α-cristobalite SiO$_{2}$(101) surface with 4.9 single silanol groups per nm², O atom (in C6H18HfN3OZn; bonded to Hf and Zn; accepting an H bond from O) of the adsorbed product of the step Zn-O-H* + Hf(NMe2)4 → Zn-O-Hf(NMe2)3* + HNMe2 (earlier: ZnMe2 binds at O-H and loses Me as CH4, then H2O replaces the grafted group's Me with OH, releasing CH4), adsorbed at a surface density of 0.61 × 10¹⁴ per cm² by r²SCAN ΔSCF on r²SCAN+rVV10 geometries (remark: its lab check passed, but had no case like this; the product may have lower forms) => core-level O 1s binding energy (from the vacuum level of the adsorbate-free surface, calibrated to one measured line) 535.53 eV, core-level O 1s binding-energy shift (relative to the substrate's own line) -2.44 eV, initial-state part of the O 1s shift (relative to the substrate's own line) -1.16 eV, final-state (screening) part of the O 1s shift (relative to the substrate's own line) -1.28 eV
OH-terminated m-HfO$_{2}$($\bar{1}$11) (terminal OH: 2.3 nm⁻², bridging OH: 2.3 nm⁻²), O atom (bonded to C; accepting an H bond from O; one of 2 alike) of intact adsorbed Mo(CO)6, adsorbed at a surface density of 0.76 × 10¹⁴ per cm² by r²SCAN ΔSCF on r²SCAN+rVV10 geometries (remark: its lab check passed, but had no case like this; a bond of the surface opens) => core-level O 1s binding energy (from the vacuum level of the adsorbate-free surface, calibrated to one measured line) 538.38 eV, core-level O 1s binding-energy shift (relative to the substrate's own line) 3.17 eV, initial-state part of the O 1s shift (relative to the substrate's own line) 2.65 eV, final-state (screening) part of the O 1s shift (relative to the substrate's own line) 0.52 eV
amorphous Al2O3 with 7.2 OH per nm², surface O atom (bonded to 3 Al; accepting an H bond from O; 2.9 Å below the adsorbate-free surface's top heavy atom) beside intact adsorbed InMe3, coverage 0.90 per nm² by HSE06 ΔSCF on r²SCAN+rVV10 geometries (remark: its lab check passed, but had no case like this; one small patch, and a learned potential made the glass; the surface is metastable, as it has a lower form; at best metastable, as a reacted form is lower; a bond of the surface opens) => core-level O 1s binding energy (from the vacuum level of the adsorbate-free surface, calibrated to one measured line) 535.99 eV, core-level O 1s binding-energy shift (relative to the substrate's own line) 0.00 eV